Within r2SCAN+rVV10, a surface Y atom (bonded to 5 O, and to O of the adsorbate; 1.5 Å below the adsorbate-free surface's top heavy atom; one of 3 alike) beside the adsorbed product of the step OH* + MeSO3H → O3SMe* + H2O on OH-terminated bixbyite Y2O3(111) with a bridging OH density of 3.1 nm⁻² (adsorption density 0.52 nm⁻²) (remark: the product may have lower forms) is found to have a shortest bond length Y-O of 2.23 Å, a longest bond length Y-O of 2.28 Å and a bond length Y-O (to the adsorbate) of 2.43 Å.